{"formula": "YCaTeSe", "sg": "R3m", "xc": "HSE06", "density of states within about 0.2 eV of the Fermi level [states/eV per atom]": 0.349, "mean Fermi velocity [10⁵ m/s]": 6.491}
{"formula": "AlIn4N3P2", "sg": "R3m", "xc": "r²SCAN", "density of states within about 0.2 eV of the Fermi level [states/eV per atom]": 0.063}
{"formula": "MgYTl", "sg": "P-62m", "case": "(10-10) surface, 12.9 Å film", "xc": "r²SCAN", "density of states within about 0.2 eV of the Fermi level [states/eV per atom]": 0.581}
{"formula": "Cu4Al", "sg": "I4/m", "xc": "rev-vdW-DF2", "density of states within about 0.2 eV of the Fermi level [states/eV per atom]": 0.292}
{"formula": "L12 Rh3Nb", "xc": "r²SCAN", "density of states within about 0.2 eV of the Fermi level [states/eV per atom]": 0.526, "mean Fermi velocity [10⁵ m/s]": 5.493}
{"formula": "intermetallic MnNiSn (110)", "sg": "F-43m", "case": "film thickness 4.1 Å", "xc": "LDA", "density of states within about 0.2 eV of the Fermi level [states/eV per atom]": 0.878, "largest spin moment on one atom [μB]": 4.224}
{"formula": "intermetallic Ba8Pt3Pd2 (110)", "sg": "C2/m", "case": "film thickness 22.9 Å", "xc": "BEEF-vdW", "density of states within about 0.2 eV of the Fermi level [states/eV per atom]": 0.524}
{"formula": "intermetallic Ti2MoAu (110)", "sg": "Fm-3m", "case": "film thickness 11.1 Å", "xc": "HISS", "density of states within about 0.2 eV of the Fermi level [states/eV per atom]": 0.521}
{"formula": "ordered W1.5Mo0.5Cr (110)", "sg": "P4/mmm", "case": "film thickness 6.5 Å", "xc": "r²SCAN", "density of states within about 0.2 eV of the Fermi level [states/eV per atom]": 0.860}
{"formula": "iron silicide (Fe2Si)", "sg": "P4/mmm", "case": "(110) surface plane, film thickness 7.8 Å", "xc": "r²SCAN", "remark": "doubtful", "density of states within about 0.2 eV of the Fermi level [states/eV per atom]": 0.507, "spin polarisation near the Fermi level [%]": -71.42, "largest spin moment on one atom [μB]": 2.882}
{"formula": "intermetallic LaPtGa3", "sg": "I4mm", "xc": "rev-vdW-DF2", "density of states within about 0.2 eV of the Fermi level [states/eV per atom]": 0.445}
{"formula": "scandium titanium tin oxide (Sc2Ti2Sn2O)", "sg": "I4/mmm", "xc": "PBEsol", "density of states within about 0.2 eV of the Fermi level [states/eV per atom]": 0.789, "shear modulus (Hill average) [GPa]": 33.73, "Young's modulus (Hill average) [GPa]": 91.64, "elastic constant C11 [GPa]": 151.7, "elastic constant C12 [GPa]": 123.6, "elastic constant C13 [GPa]": 54.41}